When a (11-20)-oriented TaNbN2 surface (P-6m2) (4.4 Å film) is calculated with PET-OMAD-S (machine-learned potential), the surface energy is 2.96 J/m2.

When a (10-10)-oriented Zr2BC surface (R-3m) (5.8 Å film) is calculated with PET-OMat-S (machine-learned potential), the surface energy is 2.87 J/m2.

When a (100)-oriented barium metatantalate surface (Pbam) (6.1 Å film) is calculated with DFT (PBE) (remark: doubtful: it includes the strain energy of another functional's geometry), the surface energy is 0.79 J/m2.

We ran PET-OMAD-S (machine-learned potential) on a (110)-oriented lutetium niobate surface (I4_1/amd) (7.6 Å film) and found that its surface energy is 0.43 J/m2.

We ran DFT (PBE) on a (001)-oriented PdAu surface (P2/m) (4.6 Å film) (remark: doubtful: it includes the strain energy of another functional's geometry) and found that its surface energy is 1.14 J/m2.

When a (100)-oriented TiW4 surface (C2/m) (6.4 Å film) is calculated with DFT (PBEsol), the surface energy is 3.80 J/m2.

When a (001)-oriented Al2Cu surface (P2/m) (6.5 Å film) is calculated with DFT-LDA (remark: doubtful: it includes the strain energy of another functional's geometry), the surface energy is 1.18 J/m2.

We ran revPBE+D3(BJ) on a (001)-oriented rutile stannic oxide surface (P4_2/mnm) (8.1 Å film) and found that its surface energy is 2.23 J/m2.

We ran PBE+rVV10L on the (010) surface of Nb2AsP (Imm2) (5.1 Å film) (remark: doubtful: it includes the strain energy of another functional's geometry) and found that its surface energy is 2.73 J/m2.

When the (001) surface of KCl (Fm-3m) is measured, the surface energy is 0.11 J/m² (single crystal, (001) face, 298 K, in air, cleavage). When the (001) surface plane of sylvite (potassium chloride) (12.5 Å film) is calculated with PET-OMat-S (machine-learned potential), the surface energy is 0.12 J/m2.

When the (010) surface of SnGeSiN4 (P21/m) (6.3 Å film) is calculated with PET-OMat-S (machine-learned potential), the surface energy is 1.69 J/m2.

When the (100) surface of monoclinic GaAlO3 (C2/m) (5.8 Å film) is calculated with DFT-LDA (remark: doubtful: it includes the strain energy of another functional's geometry), the surface energy is 0.92 J/m2.

When a (001)-oriented CrB-type vanadium monoboride surface (8.9 Å film) is calculated with DFT-LDA (remark: doubtful: it includes the strain energy of another functional's geometry), the surface energy is 4.41 J/m2.

We ran DFT (PBE) on the (11-20) surface of CdMgSSe (P3m1) (6.3 Å film) (remark: doubtful: it includes the strain energy of another functional's geometry) and found that its surface energy is 0.44 J/m2.

We ran r2SCAN meta-GGA on a (001)-oriented Ni3Al4 surface (C2/m) (12.4 Å film) (remark: doubtful: it includes the strain energy of another functional's geometry) and found that its surface energy is 2.34 J/m2.

When a (001)-oriented CuNi3Sn2 surface (Immm) (6.4 Å film) is calculated with DFT (PBE), the surface energy is 0.79 J/m2.